Computed values

ordered Mg0.5Cd0.25Zn0.25Se (I-42m, no. 121) by LDA => directional harmonic mean hole mass ⟨1/mh*⟩⁻¹ 0.329 m0
CdCoAl4O8 (F-43m, no. 216) by r2SCAN => directional harmonic mean hole mass ⟨1/mh*⟩⁻¹ 4.436 m0, max. atomic spin moment ms 2.558 μB
Na2CO3 (P21/m) by r2SCAN (remark: doubtful) => directional harmonic mean hole mass ⟨1/mh*⟩⁻¹ 5.060 m0
Li2Ga2SiS6 (Cc, no. 9) by PBEsol => directional harmonic mean hole mass ⟨1/mh*⟩⁻¹ 1.003 m0, G_Hill 20.31 GPa, Young's modulus (Voigt–Reuss–Hill average) 50.75 GPa, Voigt-Reuss-Hill Poisson ratio ν_VRH 0.249, longitudinal sound speed in the polycrystalline material 4.666 km/s
ordered Na0.5Li0.5PbCl3 (R3, no. 146) by LDA => directional harmonic mean hole mass ⟨1/mh*⟩⁻¹ 2.116 m0
Pb4GeS5 (I4) by optB88-vdW => directional harmonic mean hole mass ⟨1/mh*⟩⁻¹ 0.269 m0
LuBiC3N6 (R3), -2% biaxial strain in the (0001) plane by LAK (remark: doubtful) => directional harmonic mean hole mass ⟨1/mh*⟩⁻¹ 1.984 m0
Mg2AsBiO6 (R3) by r2SCAN => directional harmonic mean hole mass ⟨1/mh*⟩⁻¹ 2.470 m0, G_Hill 70.21 GPa, Young's modulus (Voigt–Reuss–Hill average) 181.6 GPa, elastic stiffness coefficient c11 271.4 GPa, elastic stiffness coefficient c12 111.4 GPa
C10H6S2 (P-1, no. 2), in the unit cell of C10H6Se2 by HSE06+D3 (remark: doubtful) => directional harmonic mean hole mass ⟨1/mh*⟩⁻¹ 3.676 m0
In2Ga3Al2P7 (R3m, no. 160) by r2SCAN => directional harmonic mean hole mass ⟨1/mh*⟩⁻¹ 0.326 m0
cubic cesium lead chloride by PBEsol => directional harmonic mean hole mass ⟨1/mh*⟩⁻¹ 0.177 m0
CsAgZnSe2 (Cmme, no. 67) by PBEsol => directional harmonic mean hole mass ⟨1/mh*⟩⁻¹ 0.767 m0, G_Hill 9.11 GPa, Young's modulus (Voigt–Reuss–Hill average) 23.86 GPa, Voigt-Reuss-Hill Poisson ratio ν_VRH 0.309, longitudinal sound speed in the polycrystalline material 2.452 km/s
C5H5FIN (P2_1/m, no. 11), external pressure of 3 GPa by rVV10 (remark: doubtful) => directional harmonic mean hole mass ⟨1/mh*⟩⁻¹ 1.446 m0
C14H4S12 (P-1, no. 2), (001)-plane biaxial strain: -3% by LDA (remark: doubtful) => directional harmonic mean hole mass ⟨1/mh*⟩⁻¹ 1.408 m0
GeIBr2 (C2/m), at 3 GPa by rev-vdW-DF2 => directional harmonic mean hole mass ⟨1/mh*⟩⁻¹ 1.085 m0
C12H10Cl2CdN2O4 (P-1, no. 2) by r²SCAN+D3(BJ) (remark: doubtful) => directional harmonic mean hole mass ⟨1/mh*⟩⁻¹ 1.797 m0
ordered W0.5Mo0.5S0.25Se1.75 (P3m1, no. 156), (0001)-plane biaxial strain: +1% by LDA => directional harmonic mean hole mass ⟨1/mh*⟩⁻¹ 1.092 m0
C6H3F3 (C2/c, no. 15) by LDA (remark: doubtful) => directional harmonic mean hole mass ⟨1/mh*⟩⁻¹ 6.145 m0
ordered Ba0.5Sr0.5GeSe2 (P2/m, no. 10), in the unit cell of BaSrSn2Se4 by optB88-vdW (remark: doubtful) => directional harmonic mean hole mass ⟨1/mh*⟩⁻¹ 0.613 m0
Y2MnZrS6 (R3) by TM => directional harmonic mean hole mass ⟨1/mh*⟩⁻¹ 1.100 m0, max. atomic spin moment ms 4.332 μB
magnesium chloride, two-dimensional (2D) nanosheet, +1% in-plane biaxial strain by TASK => directional harmonic mean hole mass ⟨1/mh*⟩⁻¹ 6.752 m0
Ge2ZnO2Cl2 (C2/m, no. 12) by rev-vdW-DF2 => directional harmonic mean hole mass ⟨1/mh*⟩⁻¹ 1.460 m0
Sc2SnGeO5 (P3m1, no. 156) by AK13 => directional harmonic mean hole mass ⟨1/mh*⟩⁻¹ 0.323 m0
Sr3Y2MoO9 (P-3m1, no. 164), in the unit cell of Ba3Y2MoO9 by revTPSS => directional harmonic mean hole mass ⟨1/mh*⟩⁻¹ 1.339 m0
lithium potassium tungstate (I-4, no. 82) by TASK (remark: doubtful) => directional harmonic mean hole mass ⟨1/mh*⟩⁻¹ 6.136 m0
GaVO4 (Cmcm), on the lattice of AlVO4 by PBEsol (remark: doubtful) => directional harmonic mean hole mass ⟨1/mh*⟩⁻¹ 1.422 m0
α-quartz SiO2 (P3221), +3% shear strain between [0001] and [11-20] by PBEsol (remark: doubtful) => directional harmonic mean hole mass ⟨1/mh*⟩⁻¹ 3.962 m0
SnSi3O8 (C2) by r2SCAN (remark: doubtful) => directional harmonic mean hole mass ⟨1/mh*⟩⁻¹ 4.028 m0
La2Sn2O7 (Fd-3m) by r2SCAN => directional harmonic mean hole mass ⟨1/mh*⟩⁻¹ 1.035 m0
CaO (Pm-3m) by r2SCAN => directional harmonic mean hole mass ⟨1/mh*⟩⁻¹ 0.741 m0
CaAg2S2 (I4_1/amd, no. 141) by PBEsol (remark: doubtful) => directional harmonic mean hole mass ⟨1/mh*⟩⁻¹ 0.328 m0
C24H16F4I2N2 (P-1) by vdW-DF-cx => directional harmonic mean hole mass ⟨1/mh*⟩⁻¹ 3.648 m0